Computed values

Within DFT (r2SCAN), a freestanding 1.17 nm thick membrane with (001) surface orientation, made of molybdenum disilicide (I4/mmm) (atomic layers: 9, termination: Si on Mo (both surfaces), as-cut outer layer spacing: 1.29 Å, adsorbate: H (ordered, top surface), coverage: 9.7 atoms/nm²) (remark: not checked against measurements) is found to have an adsorption energy per H atom relative to ½ H₂ (negative = bound, no ZPE) of -0.59 eV. Within LC-ωPBE-D3(BJ)/SMD//B3LYP-D4, NH₃-mediated Sn–O bond scission in the SnO₂ model cluster Sn(OH)₃-OSn(OH)₃ in water (3 added explicit waters, c(etchant) = 1 mol/L, via initial addition of the new group to the metal) (remark: this method missed its lab check; the metal has fewer neighbors than in many solids, so may react far more easily than its film; the metal may hold too few waters; ωB97M-V's barriers on metals are below measured ones; forms with a further bridge, which can be much lower, were left out) is found to have a Gibbs free energy barrier at 25 °C (largest rise from the reactants or any preceding minimum) of 56.7 kJ mol⁻¹ and a base-10 logarithm of the per-bond Eyring rate in s⁻¹ at 25 °C and an etchant concentration of 1 mol L⁻¹ of 2.9. a free pair of neutral oxygen and argon atoms (best candidate found for the electronic ground state) was studied in scalar-relativistic r2SCAN, where its HOMO energy at 0.35 Å equals -2.34 eV, its HOMO energy at 0.4 Å equals -3.89 eV, its HOMO energy at 0.45 Å equals -4.06 eV, its HOMO energy at 0.5 Å equals -4.83 eV, its HOMO energy at 0.6 Å equals -5.31 eV and its HOMO energy at 0.7 Å equals -4.67 eV. Within scalar-relativistic Hartree-Fock, a free pair of neutral copper and yttrium atoms (head-on approach along the lowest potential curve found, at the stated c.m. energy) (remark: not checked against measurements) is found to have a minimum approach distance at an energy of 3000 eV of 0.4203 Å. Within PBEsol + Boltzmann transport with a constant mean free path, CsCl-type CaHg (r2SCAN-relaxed structure) (remark: the same calculation in r2SCAN missed its lab check; the mean Hall coefficient's sign depends on the scattering that is assumed) is found to have a weak-field ordinary Hall coefficient at 295 K of 0.446 ×10⁻¹⁰ m³/C. An interstitial Cr atom (Crᵢ) in alpha-aluminum fluoride (R3̄c) was studied in hybrid DFT (HSE06) (remark: a lower state may be missing; a charge may not be stable; the guest may have taken a host atom's site; this method missed its lab check), where its lowest stable charge state equals -2 e. polar orthorhombic (Pca21) HfO2 with Sr on 3.12% of the cation sites and compensating vacancies on 1.56% of the O sites (clamped to the polar phase's (001) plane at 0% biaxial strain, in its own lowest orientation, one quasi-random Hf31SrO63 cell) was studied in r2SCAN+rVV10, where its Sr effective coordination number equals 6.3, its mean bond length of strontium atoms equals 2.434 Å, its Hf effective coordination number equals 6.7, its mean bond length of hafnium atoms equals 2.128 Å, its O effective coordination number equals 3.4 and its mean bond length of oxygen atoms equals 2.129 Å. SrAuIn (Pnma) (r2SCAN-relaxed structure, b < a < c) was studied in LAK + Boltzmann transport with a constant relaxation time (remark: the same calculation in r2SCAN missed its lab check on Hall coefficients for a constant mean free path; the mean Hall coefficient's sign depends on the scattering that is assumed), where its ordinary low-field Hall coefficient RH for B ∥ a at 295 K (negative for electrons) equals 8.45 ×10⁻¹⁰ m³/C, its ordinary Hall effect (OHE) coefficient in a weak b-axis magnetic field at 295 K (negative for electrons) equals -2.54 ×10⁻¹⁰ m³/C, its 295 K low-field ordinary Hall coefficient (B along c, electrons negative, holes positive) equals 4.82 ×10⁻¹⁰ m³/C and its 295 K ordinary Hall coeff. (low field, avg. over directions, − for electrons, + for holes) equals 3.58 ×10⁻¹⁰ m³/C. the aqueous cleavage of the Ti-N bond of Ti(OH)3-NHTi(OH)3 (a cluster model of the oxidised surface of a nitride of Ti) by oxalic acid (3 added explicit waters, c(etchant) = 1 mol/L, via initial addition of the new group to the metal) was studied in ωB97M-V/SMD//B3LYP-D4 (remark: this method missed its lab check; rough, as its top isn't a saddle; the metal has fewer neighbors than in many solids, so may react far more easily than its film; the metal may hold too few waters; ωB97M-V's barriers on metals are below measured ones; forms with a further bridge, which can be much lower, were left out), where its Gibbs free energy barrier at 25 °C (largest rise from the reactants or any preceding minimum) equals 73.5 kJ mol⁻¹ and its base-10 logarithm of the per-bond Eyring rate in s⁻¹ at 25 °C and an etchant concentration of 1 mol L⁻¹ equals -0.1. Within ωB97M-V with measured sublimation enthalpies and rev-vdW-DF2's formation energy of the solid, the reaction TiBr4(g) + 4 SiH2Cl2(g) → TiSi2(s) + 2 SiBr2(g) + 8 HCl(g) (remark: this method missed its lab check) is found to have a ΔHr at 298 K of 7.84 eV. Within HSE06 ΔSCF on r2SCAN+rVV10 geometries, a Cl atom (in Cl4HOSi2; bonded to Si; one of 4 alike) of the adsorbed product of the step O-Si(SiCl3)Cl2* + H2O → O-Si(SiCl3)Cl(OH)* + HCl (earlier: Si2Cl6 binds at O-H and loses Cl as HCl; SiCl3 = trichlorosilyl) on am-SiO₂ with a surface OH concentration of 4.1 per nm² (adsorbed at an areal density of 0.69/nm²) (remark: not checked against measurements; one small patch, and a learned potential made the glass; the surface is metastable, as it has a lower form; the product may have lower forms) is found to have a Cl 2p3/2 XPS chemical shift referenced to the Cl atom bonded to Si in the free Si₂Cl₆ molecule of -0.70 eV. Within r2SCAN+rVV10, t-phase HfO₂ (P42/nmc) with 6.25% Co (cation-site basis) and 3.12% compensating O vacancies (O-site basis) (0 GPa, Hf₃₀Co₂O₆₂ quasirandom supercell, single configuration) (remark: the tetragonal cell is distorted, and is tetragonal only on average) is found to have a mean Co charge state from Bader partitioning, positive for electron loss of 1.38 e, a mean Hf charge state from Bader partitioning, positive for electron loss of 2.73 e and a mean O charge state from Bader partitioning, positive for electron loss of -1.37 e. Within RPBE//rev-vdW-DF2, iridium(211) (Fm3̄m) (remark: not checked against measurements) is found to have an E_vac − EF of 5.1 eV. In the lab, Ir (phase not stated) shows a work function of 5.4 eV (value at 0 K, vacuum thermionic emission). Within DFT (PBEsol), the fcc Cu(111) / D022 Al3Hf(112) junction (listed from the bottom up, matched at 15:3 surface cells, strained by up to 3%, each crystal's close-packed rows turned from the last one's by 11°) (remark: the same calculation in r2SCAN missed its lab check; an idealized interface) is found to have a Cu/Al₃Hf work of adhesion, Cu lower and Al₃Hf upper of 2.99 J/m2. Within transition-state theory on CCSD(T)//PBE0-D3(BJ) with Lindemann falloff, the gas-phase reaction CH3C(CH2)OH → CH2CCH2 + H2O (remark: the same calculation in ωB97M-V missed its lab check on main-group rates) is found to have a log10 of the rate coefficient in s⁻¹ at 300 °C with N₂ as bath gas at 100 Pa of -17.1. pentatungsten trisilicide (I4/mcm) (Si-rich by 0.2 at.%) was studied in PBEsol + transition-state theory with r2SCAN vibrations (remark: the same calculation in r2SCAN missed its lab check on diffusion in compounds; leaves out a mechanism that could be faster; a lower path may exist), where its activation energy for net-transport (non-tracer) diffusion of whole formula units in the basal plane at 300 °C equals 4.48 eV, its common logarithm of the basal-plane net-transport diffusivity (not the tracer value) of whole formula units in cm²/s at 100 °C equals -64.0, its common logarithm of the basal-plane net-transport diffusivity (not the tracer value) of whole formula units in cm²/s at 300 °C equals -42.7 and its common logarithm of the basal-plane net-transport diffusivity (not the tracer value) of whole formula units in cm²/s at 400 °C equals -36.9.